Simulation summary

Q: What does r²SCAN+rVV10 give for initially bare Cu(111), after adsorbing 18.2 H per nm² (0.66 nm² cell)?
A: The pre-modification mean Bader charge of surface Cu that becomes bonded to 3 added H is -0.03 e, the Q$_{Bader}$ (mean, after modification) of surface Cu bonded to 3 added H is 0.28 e, the d$_{bb}$(Cu–Cu), mean over intact back bonds, before modification, surface Cu bonded to 3 added H is 2.513 Å and the average length of the unbroken Cu–Cu back bonds after surface modification, for surface Cu atoms with 3 added H attached is 2.537 Å.

Task: estimate the r²SCAN+rVV10 result for initially bare α-Al2O3(0001), after adsorbing 7.3 HBr per nm² (1.37 nm² cell) (remark: a rebuilt layer, which a real surface needn't reach).
Answer: pre-modification mean Bader charge of surface O that becomes bonded to 1 added H -1.71 e, Q$_{Bader}$ (mean, after modification) of surface O bonded to 1 added H -1.51 e, d$_{bb}$(O–Al), mean over intact back bonds, before modification, surface O bonded to 1 added H 1.804 Å and final mean length of surviving O–Al back bonds at surface O coordinated by 1 added H 1.948 Å

Task: estimate the r²SCAN+rVV10 result for aluminum (111) surface, bare before adsorption, with 4.8 × 10¹⁴ F atoms/cm² adsorbed (0.83 nm^2 surface supercell) (remark: a rebuilt layer, which a real surface needn't reach).
Answer: ⟨q$_{Bader}$⟩ before modification, lifted surface Al bonded to 4 added F 0.01 e and mean q$_{Bader}$(Al) after modification, lifted surface Al bonded to 4 added F atoms 2.62 e

Task: estimate the r²SCAN+rVV10 result for iridium (100) surface, bare before adsorption, with 0.9 × 10¹⁴ H atoms/cm² adsorbed (1.18 nm^2 surface supercell).
Answer: pre-modification mean Bader charge of surface Ir that becomes bonded to 1 added H -0.06 e, Q$_{Bader}$ (mean, after modification) of surface Ir bonded to 1 added H 0.01 e, d$_{bb}$(Ir–Ir), mean over intact back bonds, before modification, surface Ir bonded to 1 added H 2.673 Å and average length of the unbroken Ir–Ir back bonds after surface modification, for surface Ir atoms with 1 added H attached 2.686 Å

Q: What does r²SCAN+rVV10 give for a rearranged form of amorphous InGaZnO4 with OH, after adsorbing 1.7 HCl per nm² (1.16 nm² cell) (remark: a rebuilt layer, which a real surface needn't reach; one patch of a glass that a learned potential made)?
A: The pre-modification mean Bader charge of surface O that becomes bonded to 1 added H is -1.25 e, the Q$_{Bader}$ (mean, after modification) of surface O bonded to 1 added H is -1.25 e, the mean length of the intact back bonds to Ga, Zn before the modification (surface O bonded to 1 H of the added atoms) is 1.846 Å and the mean length of the intact back bonds to Ga, Zn after the modification (surface O bonded to 1 H of the added atoms) is 1.997 Å.

Q: What does r²SCAN+rVV10 give for the initially clean β-Si$_{3}$N$_{4}$(10$\bar{1}$0) surface after adsorption of 6.8 HF molecules per nm² (1.32 nm^2 surface supercell) (remark: a rebuilt layer, which a real surface needn't reach)?
A: The pre-modification mean Bader charge of surface N that becomes bonded to 1 added H is -2.30 e, the Q$_{Bader}$ (mean, after modification) of surface N bonded to 1 added H is -2.01 e, the d$_{bb}$(N–Si), mean over intact back bonds, before modification, surface N bonded to 1 added H is 1.642 Å and the final mean length of surviving N–Si back bonds at surface N coordinated by 1 added H is 1.705 Å.

Task: estimate the r²SCAN+rVV10 result for HF/MgO(100) (11.4 molecules nm⁻² adsorbed on the clean surface) (1.41 nm^2 surface supercell) (remark: a rebuilt layer, which a real surface needn't reach).
Answer: pre-modification mean Bader charge of surface Mg that becomes bonded to 1 added F 1.74 e, Q$_{Bader}$ (mean, after modification) of surface Mg bonded to 1 added F 1.75 e, d$_{bb}$(Mg–O), mean over intact back bonds, before modification, surface Mg bonded to 1 added F 2.102 Å and final mean length of surviving Mg–O back bonds at surface Mg coordinated by 1 added F 2.109 Å

Task: estimate the r²SCAN+rVV10 result for initially bare Ge(100), with buckled dimers (p(2×2)), after adsorbing 9.4 N per nm² (1.28 nm² cell) (remark: a rebuilt layer, which a real surface needn't reach).
Answer: ⟨q$_{Bader}$⟩ before modification, lifted surface Ge bonded to 2 added N 0.03 e and mean q$_{Bader}$(Ge) after modification, lifted surface Ge bonded to 2 added N atoms 1.09 e

Q: What does r²SCAN+rVV10 give for hydroxylated β-Ga$_{2}$O$_{3}$(010) (initially 5.8 terminal and 5.8 bridging OH/nm²) with 11.6 OH/nm² replaced by Br (1.37 nm^2 surface supercell) (remark: a rebuilt layer, which a real surface needn't reach)?
A: The pre-modification mean Bader charge of surface Ga that becomes bonded to 1 added Br is 1.98 e, the Q$_{Bader}$ (mean, after modification) of surface Ga bonded to 1 added Br is 1.89 e, the d$_{bb}$(Ga–O), mean over intact back bonds, before modification, surface Ga bonded to 1 added Br is 1.896 Å and the final mean length of surviving Ga–O back bonds at surface Ga coordinated by 1 added Br is 1.884 Å.

Q: What does r²SCAN+rVV10 give for hydroxylated monoclinic HfO$_{2}$($\bar{1}$11) (2.3 terminal + 2.3 bridging OH nm⁻²) after adsorbing 3.1 HCl nm⁻² (1.31 nm^2 surface supercell) (remark: a rebuilt layer, which a real surface needn't reach)?
A: The pre-modification mean Bader charge of surface O that becomes bonded to 1 added H is -1.28 e, the Q$_{Bader}$ (mean, after modification) of surface O bonded to 1 added H is -1.28 e, the d$_{bb}$(O–Hf), mean over intact back bonds, before modification, surface O bonded to 1 added H is 2.171 Å and the final mean length of surviving O–Hf back bonds at surface O coordinated by 1 added H is 2.170 Å.

Q: What does r²SCAN+rVV10 give for 4H-SiC(0001), with one H on each top Si atom, after adsorbing 6.1 H per nm² (0.98 nm^2 surface supercell) (remark: a rebuilt layer, which a real surface needn't reach; on the hexagonally stacked one of this polytype's two terraces)?
A: The pre-modification mean Bader charge of surface Si that becomes bonded to 1 added H is 2.88 e, the d$_{bb}$(Si–C), mean over intact back bonds, before modification, surface Si bonded to 1 added H is 1.885 Å and the final mean length of surviving Si–C back bonds at surface Si coordinated by 1 added H is 1.868 Å.

Q: What does r²SCAN+rVV10 give for initially bare CoSi2(111), ending in a Si-Co-Si trilayer, after adsorbing 24.6 F per nm² (1.10 nm^2 surface supercell) (remark: a rebuilt layer, which a real surface needn't reach)?
A: The ⟨q$_{Bader}$⟩ before modification, lifted surface Si bonded to 3 added F is 0.41 e, the mean q$_{Bader}$(Si) after modification, lifted surface Si bonded to 3 added F atoms is 2.47 e, the d$_{avg}$ of uncleaved silicon–cobalt back bonds before the surface is modified (surface Si subsequently raised and coordinated by 3 added F) is 2.265 Å and the final mean length of the Si–Co back bonds that survive modification, for surface Si lifted and bonded to 3 added F is 2.230 Å.

Task: estimate the r²SCAN+rVV10 result for AlN(10-10), with one OH on each top Al and one H on each top N, after replacing 1.1 OH per nm² by F (0.93 nm^2 surface supercell) (remark: the starting surface has a lower form).
Answer: pre-modification mean Bader charge of surface Al that becomes bonded to 1 added F 2.52 e, Q$_{Bader}$ (mean, after modification) of surface Al bonded to 1 added F 2.53 e, d$_{bb}$(Al–N), mean over intact back bonds, before modification, surface Al bonded to 1 added F 1.893 Å and final mean length of surviving Al–N back bonds at surface Al coordinated by 1 added F 1.884 Å

Task: estimate the r²SCAN+rVV10 result for a restructured amorphous SiO$_{2}$ surface bearing OH groups following uptake of 5.5 HF per nm² (1.45 nm^2 surface supercell) (remark: a rebuilt layer, which a real surface needn't reach; one patch of a glass that a learned potential made).
Answer: ⟨q$_{Bader}$⟩ before modification, lifted surface Si bonded to 3 added F 3.37 e, mean q$_{Bader}$(Si) after modification, lifted surface Si bonded to 3 added F atoms 3.39 e, d$_{avg}$ of uncleaved silicon–oxygen back bonds before the surface is modified (surface Si subsequently raised and coordinated by 3 added F) 1.620 Å and final mean length of the Si–O back bonds that survive modification, for surface Si lifted and bonded to 3 added F 1.656 Å

Task: estimate the r²SCAN+rVV10 result for HCl/InP(110) (4.1 molecules nm⁻² adsorbed on the clean surface) (1.47 nm^2 surface supercell).
Answer: pre-modification mean Bader charge of surface In that becomes bonded to 1 added Cl 0.87 e, Q$_{Bader}$ (mean, after modification) of surface In bonded to 1 added Cl 1.18 e, d$_{bb}$(In–P), mean over intact back bonds, before modification, surface In bonded to 1 added Cl 2.512 Å and final mean length of surviving In–P back bonds at surface In coordinated by 1 added Cl 2.542 Å

Task: estimate the r²SCAN+rVV10 result for initially clean m-ZrO$_{2}$($\bar{1}$11) with an adsorbed HF density of 1.5 × 10¹⁴ cm⁻² (1.33 nm^2 surface supercell).
Answer: pre-modification mean Bader charge of surface O that becomes bonded to 1 added H -1.21 e, Q$_{Bader}$ (mean, after modification) of surface O bonded to 1 added H -1.28 e, d$_{bb}$(O–Zr), mean over intact back bonds, before modification, surface O bonded to 1 added H 1.979 Å and final mean length of surviving O–Zr back bonds at surface O coordinated by 1 added H 2.193 Å

Q: What does r²SCAN+rVV10 give for H-covered RuAl(110) at a coverage of 12.0 H atoms/nm², starting from the clean surface (1.00 nm^2 surface supercell) (remark: r2SCAN+rVV10's magnetism here may be an artefact)?
A: The pre-modification mean Bader charge of surface Al that becomes bonded to 1 added H is 1.72 e, the Q$_{Bader}$ (mean, after modification) of surface Al bonded to 1 added H is 2.08 e, the d$_{bb}$(Al–Ru), mean over intact back bonds, before modification, surface Al bonded to 1 added H is 2.574 Å and the final mean length of surviving Al–Ru back bonds at surface Al coordinated by 1 added H is 2.568 Å.

Q: What does r²SCAN+rVV10 give for a rearranged form of bare C54-TiSi2(001), after adsorbing 7.7 Cl per nm² (1.57 nm^2 surface supercell) (remark: a rebuilt layer, which a real surface needn't reach)?
A: The pre-modification mean Bader charge of surface Ti that becomes bonded to 1 added Cl is 1.24 e, the Q$_{Bader}$ (mean, after modification) of surface Ti bonded to 1 added Cl is 1.43 e, the average length of intact back bonds to Si and Ti before modification, for surface Ti that bonds to 1 added Cl is 2.631 Å and the mean interatomic distance along the retained back-bonds between surface Ti bound to 1 newly introduced Cl and its Si and Ti neighbours, following modification is 2.742 Å.

Q: What does r²SCAN+rVV10 give for OH/H$_{2}$O-terminated GaN(0001) (3:1, one ligand on every top Ga) after HCl adsorption at 3.8 nm⁻² (1.05 nm^2 surface supercell) (remark: a rebuilt layer, which a real surface needn't reach; the polar slab has an unscreened field; the starting surface has a lower form)?
A: The pre-modification mean Bader charge of surface Ga that becomes bonded to 1 added Cl is 1.74 e, the Q$_{Bader}$ (mean, after modification) of surface Ga bonded to 1 added Cl is 1.67 e, the d$_{bb}$(Ga–N), mean over intact back bonds, before modification, surface Ga bonded to 1 added Cl is 1.948 Å and the final mean length of surviving Ga–N back bonds at surface Ga coordinated by 1 added Cl is 1.938 Å.

Task: estimate the r²SCAN+rVV10 result for the fluorinated (110) surface of rutile SnO$_{2}$, with initial terminal and bridging F coverages of 4.7 and 4.7 nm⁻², respectively, after substituting 2 F for each of 3.1 O per nm² (1.29 nm^2 surface supercell) (remark: a rebuilt layer, which a real surface needn't reach; sensitive to the slab's thickness).
Answer: pre-modification mean Bader charge of surface Sn that becomes bonded to 1 added F 2.66 e, Q$_{Bader}$ (mean, after modification) of surface Sn bonded to 1 added F 2.69 e, ⟨d⟩ before modification (intact back bonds to F and O, surface Sn receiving 1 added F) 2.064 Å and modified-surface average length of uncleaved back bonds to fluorine and oxygen, for surface tin bound to 1 of the introduced fluorine atoms 2.056 Å

Q: What does r²SCAN+rVV10 give for an otherwise bare anatase TiO$_{2}$(101) slab carrying 3.4 adsorbed HBr per nm² (1.16 nm^2 surface supercell)?
A: The pre-modification mean Bader charge of surface O that becomes bonded to 1 added H is -1.04 e, the Q$_{Bader}$ (mean, after modification) of surface O bonded to 1 added H is -1.24 e, the d$_{bb}$(O–Ti), mean over intact back bonds, before modification, surface O bonded to 1 added H is 1.829 Å and the final mean length of surviving O–Ti back bonds at surface O coordinated by 1 added H is 1.985 Å.

Q: What does r²SCAN+rVV10 give for S-covered NiAl(110) at a coverage of 13.0 S atoms/nm², starting from the clean surface (0.92 nm^2 surface supercell) (remark: a rebuilt layer, which a real surface needn't reach)?
A: The pre-modification mean Bader charge of surface Ni that becomes bonded to 2 added S is -1.81 e, the Q$_{Bader}$ (mean, after modification) of surface Ni bonded to 2 added S is -0.56 e, the d$_{bb}$(Ni–Al), mean over intact back bonds, before modification, surface Ni bonded to 2 added S is 2.427 Å and the final mean length of surviving Ni–Al back bonds at surface Ni coordinated by 2 added S is 2.554 Å.

Q: What does r²SCAN+rVV10 give for initially bare Ni(111), after adsorbing 6.4 Cl per nm² (0.62 nm² cell)?
A: The pre-modification mean Bader charge of surface Ni that becomes bonded to 1 added Cl is -0.04 e, the Q$_{Bader}$ (mean, after modification) of surface Ni bonded to 1 added Cl is 0.15 e, the d$_{bb}$(Ni–Ni), mean over intact back bonds, before modification, surface Ni bonded to 1 added Cl is 2.446 Å and the average length of the unbroken Ni–Ni back bonds after surface modification, for surface Ni atoms with 1 added Cl attached is 2.446 Å.

Task: estimate the r²SCAN+rVV10 result for the previously bare (111) facet of bixbyite-phase In$_{2}$O$_{3}$ on which O atoms at an areal density of 3.4 nm⁻² have each been replaced with 2 F (1.78 nm^2 surface supercell) (remark: a rebuilt layer, which a real surface needn't reach).
Answer: pre-modification mean Bader charge of surface In that becomes bonded to 1 added F 1.93 e, Q$_{Bader}$ (mean, after modification) of surface In bonded to 1 added F 1.97 e, d$_{bb}$(In–O), mean over intact back bonds, before modification, surface In bonded to 1 added F 2.188 Å and final mean length of surviving In–O back bonds at surface In coordinated by 1 added F 2.168 Å

Task: estimate the r²SCAN+rVV10 result for TiN(111), with a full layer of O in the places of the next N, after adsorbing 19.4 Cl per nm² (0.93 nm^2 surface supercell) (remark: a rebuilt layer, which a real surface needn't reach).
Answer: ⟨q$_{Bader}$⟩ before modification, lifted surface Ti bonded to 3 added Cl 2.09 e, mean q$_{Bader}$(Ti) after modification, lifted surface Ti bonded to 3 added Cl atoms 2.15 e, d$_{avg}$ of uncleaved titanium–oxygen back bonds before the surface is modified (surface Ti subsequently raised and coordinated by 3 added Cl) 1.957 Å and final mean length of the Ti–O back bonds that survive modification, for surface Ti lifted and bonded to 3 added Cl 1.885 Å

Task: estimate the r²SCAN+rVV10 result for initially clean w-ZnO(10$\bar{1}$0) with 1.5 × 10¹⁴ adsorbed H atoms/cm² (1.34 nm^2 surface supercell).
Answer: pre-modification mean Bader charge of surface Zn that becomes bonded to 1 added H 1.24 e, Q$_{Bader}$ (mean, after modification) of surface Zn bonded to 1 added H 1.03 e, d$_{bb}$(Zn–O), mean over intact back bonds, before modification, surface Zn bonded to 1 added H 1.888 Å and final mean length of surviving Zn–O back bonds at surface Zn coordinated by 1 added H 2.068 Å

Q: What does r²SCAN+rVV10 give for an otherwise bare NiSi(010) slab (Pnma, with b the smallest lattice parameter) carrying 10.6 Br adatoms per nm² (1.13 nm^2 surface supercell) (remark: a rebuilt layer, which a real surface needn't reach; the starting surface has a lower form)?
A: The pre-modification mean Bader charge of surface Ni that becomes bonded to 1 added Br is -0.39 e, the Q$_{Bader}$ (mean, after modification) of surface Ni bonded to 1 added Br is -0.27 e, the d$_{bb}$(Ni–Si), mean over intact back bonds, before modification, surface Ni bonded to 1 added Br is 2.286 Å and the final mean length of surviving Ni–Si back bonds at surface Ni coordinated by 1 added Br is 2.259 Å.

Task: estimate the r²SCAN+rVV10 result for initially bare W(110), after adsorbing 10.6 Cl per nm² (0.85 nm² cell).
Answer: pre-modification mean Bader charge of surface W that becomes bonded to 2 added Cl -0.07 e, Q$_{Bader}$ (mean, after modification) of surface W bonded to 2 added Cl 0.37 e, d$_{bb}$(W–W), mean over intact back bonds, before modification, surface W bonded to 2 added Cl 2.717 Å and average length of the unbroken W–W back bonds after surface modification, for surface W atoms with 2 added Cl attached 2.726 Å

Task: estimate the r²SCAN+rVV10 result for molybdenum (110) surface, bare before adsorption, with 14.3 × 10¹⁴ Cl atoms/cm² adsorbed (0.84 nm^2 surface supercell) (remark: a rebuilt layer, which a real surface needn't reach).
Answer: ⟨q$_{Bader}$⟩ before modification, lifted surface Mo bonded to 5 added Cl -0.07 e and mean q$_{Bader}$(Mo) after modification, lifted surface Mo bonded to 5 added Cl atoms 1.75 e

Q: What does r²SCAN+rVV10 give for initially bare Si0.5Ge0.5(100), with buckled dimers (p(2×2)), after adsorbing 0.8 HCl per nm² (1.23 nm^2 surface supercell) (remark: one random arrangement of the alloy)?
A: The pre-modification mean Bader charge of surface Si that becomes bonded to 1 added Cl is 0.21 e, the Q$_{Bader}$ (mean, after modification) of surface Si bonded to 1 added Cl is 0.93 e, the d$_{bb}$(Si–Ge), mean over intact back bonds, before modification, surface Si bonded to 1 added Cl is 2.392 Å and the final mean length of surviving Si–Ge back bonds at surface Si coordinated by 1 added Cl is 2.414 Å.